LAK on r2SCAN geometries run on am-InGaZnO₄, O atom (bonded to 2 In and 1 Ga; 3.98 Å from the defect) at an O vacancy holding two H (charge +2; as one H on metal and a hydroxyl; the missing O was bonded to 2 Ga and 1 Zn; nearest metals Ga at 2.0 Å, Zn at 2.1 Å, Ga at 2.5 Å, Ga at 3.1 Å and In at 3.4 Å) (remark: such values missed their lab check; a learned potential made the glass) finished: NQCC C_Q for ¹⁷O = 3.73 MHz